{"compound": "monoclinic Li2Mg3CdSc2Te8", "space_group": "C2", "method": "r²SCANh", "remark": "doubtful: it includes the strain energy of another functional's geometry", "mixing energy relative to LiCd2ScTe4 and LiMg2ScTe4 in the I-42m structure [meV per atom]": 0.074}